Simulation summary

hydroxylated m-ZrO2(-111) with 4.5 bridging OH groups per nm², reaction O-H* + ZrBr4 → O-ZrBr3* + HBr (first ligand exchange), surface cell area 1.33 nm² by rev-vdW-DF2//r²SCAN+rVV10 (remark: not checked against measurements) → adsorption energy before reaction, E(adsorbed) − E(separated) -2.60 eV, overall reaction energy, from separated reactants to separated products -1.62 eV, reaction energy excluding product desorption (separated reactants to adsorbed products) -2.26 eV, desorption energy of the gas-phase product 0.64 eV
In-Ga-Zn oxide (amorphous, 1:4:1 metal atomic ratio), O vacancy (charge +1; the missing O was bonded to 1 Ga and 2 Zn; nearest metals Zn at 1.6 Å, Ga at 2.0 Å, Zn at 2.2 Å, Ga at 3.2 Å and In at 3.6 Å) by HSE06 (remark: not checked against measurements; a learned potential made the glass) → energy with respect to the mean of the two adjacent charge states (positive means this state is never stable) 1.13 eV
Ni2Si [Pnma], interstitial Rh by r2SCAN (remark: not checked against measurements; it pushes an atom of Ni off its site) → dissolution energy of Rh, referenced to bulk Rh 2.65 eV
hafnium(IV) oxide [Pca2_1, orthorhombic], V_O–Ti_Hf pair, charge -2, spin 1, on the O site with 4 Hf at a mean 2.18 Å, about C1 symmetry, nucleus: Hf with 6 O at 2.06 to 2.22 Å, 3.21 Å from the atom with the most spin by PBEsol on HSE06 geometries (remark: the electron may be partly the host's own) → site spin magnetisation (Voronoi-cell integration) 0.070 electrons